Calculated properties

| Crystal | Symmetry | Case | Functional | Remark | Result |
|---|---|---|---|---|---|
| an adatom of Ge on free-standing monolayer 2H-MoTe2 | - | - | dielectric-dependent range-separated hybrid r2SCAN | a charge is only barely stable | favored charge state with the Fermi energy at the gap centre 0.00 e; most positive thermodynamically stable charge 2 e; most negative stable charge state -1 e |
| free-standing GeO2 in the rutile structure (P42/mnm, (101) slab, thickness = 6 cation layers) | - | 2×1 slab, coverage of 6 H2O per 46 Å² on each face | one-shot HSE06 on r2SCAN+rVV10 orbitals and geometries | not checked against measurements; some molecules are loosely bound and turn easily; sensitive to the arrangement of H; the k-mesh can miss a band edge | EA (bulk band edge, mean of both faces) 3.49 eV |
| O interstitial near the amorphous HfO2/amorphous InGa3Zn2O8 interface | - | interface 1, 0.2 Å into a-InGa3Zn2O8, bonds to 1 Hf + 1 O + 1 Zn (q = 0) and to 1 Hf + 1 In + 1 Zn (q = -2) | HSE06 | one site in one model; the glass itself may hold the carrier; includes a wider rearrangement of the stack; the defect moves or rebonds away from this site; not converged with the cell's size; its depth differs with its charge; this method missed its lab check; includes rebonding | mass-weighted atomic displacement on charge capture or emission, ΔQ (0/-2) 22.7 amu^½ Å |
| a-In–Ga–Zn–O with cation ratio In:Ga:Zn = 5:1:3 | - | O atom (bonded to 3 In; 2.94 Å from the defect) at an O vacancy with one H 2.5 Å away (charge -1; as H on metal; the missing O was bonded to 2 In, 1 Ga and 1 Zn; the metals nearest to the vacant site are In at 1.8 Å, In at 1.9 Å, In at 2.7 Å, In at 3.3 Å and Ga at 3.6 Å) | HSE06 on r2SCAN geometries | such values missed their lab check; a learned potential made the glass; it may ionize in a larger cell; metals trap two of the electrons, and in HSE06 such forms are almost never as stable as charge +1 | C_Q(¹⁷O) 5.80 MHz |
| a-In–Ga–Zn–O with cation ratio In:Ga:Zn = 2:3:1 | - | Ga atom (bonded to 4 O; 3.93 Å from the defect) at an O vacancy (charge 0; the missing O was bonded to 2 Ga and 1 Zn; nearest metals Ga at 0.9 Å, Ga at 2.0 Å, Zn at 2.2 Å, Zn at 2.9 Å and Ga at 3.2 Å) | LAK on r2SCAN geometries | such values missed their lab check; a learned potential made the glass; includes a lasting rearrangement of the glass | ⁷¹Ga QCC (C_Q) 13.2 MHz |
| intermediate in the aqueous oxidation of the Si-C bond of Si(OH)2F-CH3 (a cluster model of a low-k organosilicate) by H2O2 | - | 3 further explicit waters, etchant at 1 mol/L, multistep oxidation; at this point: adduct | B3LYP-D4/C-PCM | - | r(Si–C_leaving) 1.870 Å |
| diamond-cubic Ge | Fd-3m | substitutional bismuth impurity paired with a substitutional silicon impurity, at the measured lattice, charge +1, atom: Ge with 3 Ge at 2.44 Å and 1 Bi at 2.69 Å, 2.7 Å from the defect | PBEsol ΔSCF on r2SCAN geometries | such values missed their lab check; one k-point can split like atoms by about 0.3 eV | Ge 2p XPS chemical shift relative to the defect-free host 0.33 eV |
| thermal ALD of CoSi2 on Si-terminated CoSi2(111) from Co(tmeda)Cl2, then SiCl4, then H2 | - | doses: 10 Pa for 2 s then 100 Pa for 10 s then 100 Pa for 10 s, with 5 s purges, tmeda: tetramethylethylenediamine | a mean-field microkinetic model on r2SCAN+rVV10//rev-vdW-DF2 (worse than guessing on published processes) | this model missed its lab check; growth from the precursor alone may be false; the precursor already loosens a ligand as it lands; the model has no sink for the precursor's carbon, so any that stays limits growth; some by-products' volatility is assumed; saturation is unsure, as dense layers rebuild the surface; self-limited growth, off the film's composition | net GPC (Si, 400 °C) 0.0050 atoms/nm² |
| zinc blende InSb | - | rhodium substituting for indium | HSE06 | this method missed its lab check | only stable charge state 0.00 e |
| the reactant complex of the gas-phase abstraction WH2Cp2 + Br → WHCp2 + HBr | - | doublet | r2SCAN-D4//ωB97X-D3(BJ) | not checked against measurements; strong spin-orbit coupling is left out | 298 K enthalpy referenced to the isolated reactants -132.7 kJ/mol |
| uncovered (111) face of palladium | - | surface Pd atom (bonded to H and 9 Pd, and to Si of the adsorbate; 0.1 Å above the adsorbate-free surface's top heavy atom) beside reacted SiH2I2 (split into SiH (on Pd), H (on Pd) and 2 × I (on Pd)), surface coverage 0.95 nm⁻² | PBEsol ΔSCF on r2SCAN+rVV10 geometries | its lab check passed, but had no case like this; other products may be lower | Pd 3d5/2 binding energy (referenced to the Fermi level, calibrated to one measured line) 335.92 eV; Pd 3d5/2 binding energy shift relative to the substrate peak 0.83 eV |
| zinc blende AsGa | F-43m | beryllium substituting for gallium paired with oxygen substituting for arsenic, charge -1, spin 1/2, about Cs symmetry, nucleus: As with 4 Ga at 2.44 to 2.46 Å, 2.46 Å from the atom with the most spin, mean of 2 alike | DD-PBE0 on HSE06 geometries | this charge is never the stable one; the isotropic part lacks core polarization | A_iso(⁷⁵As) 78.5 MHz; ⁷⁵As anisotropic hyperfine constant b (A∥ = a + 2b) 13.3 MHz |
| hexagonal CdSe | - | iodine substituting for selenium, chemical potentials referenced to the elemental phases | HSE06 | not checked against measurements | defect formation energy with EF halfway between the VBM and CBM 0.08 eV; preferred defect charge q with the electron chemical potential at mid-gap 1 e; formation energy at the VBM for charge state +1 -0.71 eV |
| cubic BN | - | bromine interstitial, in the lowest-lying minimum on its diffusion path | HSE06 | not checked against measurements | lowest principal elastic dipole moment at charge +1 and EF = Ev (positive sign: defect expands the lattice) 45.1 eV; middle eigenvalue of the elastic dipole tensor, charge state +1, EF at the valence band maximum (positive for lattice expansion) 48.7 eV; elastic dipole tensor, max. principal value (q = +1, EF at VBM, > 0 for expansion) 80.8 eV |
| amorphous In-Ga-Zn oxide (In:Ga:Zn = 10:1:1) | - | In atom (neighbours O at 2.08, 2.14, 2.24 and 2.28 Å; H at 1.87 Å; nearest metal In at 3.12 Å; 1.87 Å from the defect) at an O vacancy holding one H (charge +1; as H on metal; the missing O was bonded to 3 In and 1 Zn; nearest metals In at 2.2 Å, In at 2.3 Å, Zn at 2.7 Å, In at 2.7 Å and Zn at 3.6 Å) | r2SCAN ΔSCF | not checked against measurements; a learned potential made the glass; without the cell's charged background, about 0.2 eV higher per unit of positive charge | core-electron binding energy shift ΔCEBE of In 3d from the In mean in the defect-free film 0.56 eV |
| a-In–Ga–Zn–O with cation ratio In:Ga:Zn = 4:1:1 | - | In atom (bonded to 5 O; 3.45 Å from the defect) at interstitial H (charge -1; as H on metal; nearest metals Ga at 1.6 Å, Zn at 1.8 Å, In at 2.5 Å, Zn at 2.7 Å and Ga at 3.1 Å) | r²SCAN | such values missed their lab check, which had only other elements; a learned potential made the glass; usually not the lowest form at this charge; includes a lasting rearrangement of the glass; the sign means little, as η is near 1 | ¹¹⁵In C_Q 183 MHz; asymmetry ηQ of the quadrupole coupling tensor 0.94 |